DFT (PBEsol) predicts that S3Sc8Se3 [#12] has a formation enthalpy of -1.55 eV per atom. MACE-MPA-0 (machine-learned potential) predicts that Cr2Pd3Pt3 [#69] has a polycrystalline transverse sound velocity of 2.553 km/s and an elastic-constant Debye temperature T_D of 343.9 K. r²SCAN+SOC gives the Ge2Nb2Ta(100) surface [#127] (slab thickness = 10.2 Å) an E_vac − E_F of 4.29 eV. HSE06 hybrid DFT gives a neutral silicon-site vacancy (V_Si) (site 4 of 4) in C3Ge3Si4Sn2 [#1] (periodic cell with 24 atoms) a DOS within ~0.4 eV of E_F of 0.138 states/eV per atom. PBEsol+D3(BJ)-ATM gives the calcium thiosilicate(010) surface [#70] (slab thickness = 11.9 Å) an E_surf of 0.92 J m-2. r2SCAN meta-GGA predicts that the MoV(110) surface [#221] (slab thickness = 12.9 Å) has an E_surf of 2.88 J m-2. r2SCAN meta-GGA gives the (100) surface of Nb2WMo6 [C2/m] (6.1 Å film) an average nearest-neighbour interatomic distance of 2.616 Å, a film thickness (nucleus to nucleus) of 5.043 Å and a minimum atomic pair distance r_min of 2.543 Å. PET-MAD-S 1.6 (machine-learned potential) predicts that AuIn4Ti5 [#123] has a frequency of the lowest Γ-point optical mode (negative values denote imaginary frequencies) of 40.75 cm-1. r2SCAN meta-GGA gives AlGaTi10Zn8 [#139] a formation enthalpy of -0.28 eV per atom. r²SCAN+rVV10 predicts that the Ir2La2Ni(100) surface [#71] (slab thickness = 4.3 Å) has an E_vac − E_F of 2.75 eV. HISS gives the potassium metatantalate(001) surface [#15] (slab thickness = 10.5 Å) an electron affinity of 1.76 eV. EAM (force field) gives Ag3PdPt4 [#38] a modulus of rigidity (Hill average) of 52.06 GPa, a modulus of elasticity (Hill average) of 142.6 GPa, a maximum zone-centre phonon frequency ω_max of the modelled cell of 197.9 cm-1, an enthalpy of mixing ΔH_mix from the Amm2 end members Pt5Ag3 and Pd5Ag3 of -13.69 meV per atom, a ν_H of 0.370 and a longitudinal acoustic velocity (polycrystalline average) of 3.912 km/s. BEEF-vdW predicts that gold replacing nickel (Au_Ni) (3-fold site) in B6Ni12Sr [#166] (doped with 4.17% gold) has a DOS within ~0.4 eV of E_F of 0.506 states/eV per atom. HSE06 hybrid DFT predicts that an isolated sheet of Cl2Co2O3Te [#11] (2 monolayers) has an electron affinity of 4.76 eV. r2SCAN meta-GGA predicts that the AlCu3(11-20) surface [#156] (slab thickness = 5.3 Å) has an E_vac − E_F of 4.27 eV. HSEsol gives the Hf4InSn(101) surface [#124] (slab thickness = 8.6 Å) (remark: doubtful: it includes the strain energy of another functional's geometry) an E_surf of 1.75 J m-2. optB86b-vdW gives the (11-20) surface of MgCdSTe [R3m] (10.8 Å film) (remark: doubtful: it includes the strain energy of another functional's geometry) an E_surf of 0.40 J m-2. r2SCAN meta-GGA gives antimony replacing tellurium (Sb_Te) (site 2 of 3) in Cd6SSe2Te3 [#8] (doped with 16.7% antimony) a length of lattice vector a of 16.49 Å, a unit-cell parameter b of 4.380 Å, a lattice parameter c of 10.74 Å, an average distance from the dopant site to its 4 nearest neighbors of 2.773 Å and an atomic volume change ΔΩ/Ω_0 of -0.330 %. r2SCAN meta-GGA predicts that a neutral oxygen-site vacancy (v_O) (next to 3 Mg and 3 V) in Mg2O3V [#12] (periodic cell with 48 atoms) has a cell spin magnetic moment of 0.000 μ_B and a max. atomic spin moment m_s of 2.493 μ_B. DFT (PBEsol) predicts that the Cu2HfPd5(100) surface [#139] (slab thickness = 8.0 Å) has an E_surf of 1.99 J m-2. HSE06 hybrid DFT predicts that germanium replacing indium (Ge_In) (site 1 of 2) in GaIn4N6Sc [#143] (1/12 substitution) (remark: doubtful: it includes the strain energy of another functional's geometry) has a substitution energy of 0.12 eV. DFT (PBEsol) predicts that half-Heusler lithium zinc arsenide [#216] has a calculated direct band gap of 0.683 eV. When it is measured, the band gap is 1.51 eV. HSEsol predicts that the (100) surface of W2IrRh [I4/mmm] (9.7 Å film) has a calculated bandgap energy of 0.00 eV. HSEsol gives the (110) surface of ScZrRh2 [Fm-3m] (4.6 Å film) (remark: doubtful) an E_vac − E_F of 3.83 eV. optPBE-vdW gives CoGa2Y2 [#12] (remark: doubtful: it includes the strain energy of another functional's geometry) a formation enthalpy of -0.55 eV per atom. PET-OMat-S (machine-learned potential) predicts that a neutral molybdenum-site vacancy (V_Mo) in AlMoPd6 [#123] (32-atom supercell, referenced to the pure elements) has a defect formation enthalpy ΔH_f of 0.37 eV. r2SCAN meta-GGA gives the Ba2GePd(11-20) surface [#160] (slab thickness = 9.0 Å) an E_vac − E_F of 2.58 eV. r2SCAN meta-GGA gives CoTi [#62] a volume per atom of 13.0 Å³/atom. MACE-MPA-0 (machine-learned potential) predicts that a neutral oxygen-site vacancy (V_O) (next to 1 Ge and 2 Sn) in GeHfO8Sn2 [#115] (24-atom supercell, referenced to the pure elements) has a defect formation enthalpy ΔH_f of 3.61 eV. r²SCAN+D4 gives a neutral sulfur-site vacancy (V_S) (site 1 of 2) in CsNa2RbS2 [#99] (48-atom supercell, referenced to the pure elements) a defect formation enthalpy ΔH_f of 4.84 eV. r2SCAN meta-GGA gives the AuInPd2Sn2(10-10) surface [#164] (slab thickness = 11.9 Å) an E_vac − E_F of 4.43 eV. AM05 gives Mg6SSe2Te3 [#12] (remark: doubtful) a CBM effective mass of 0.26 m_0.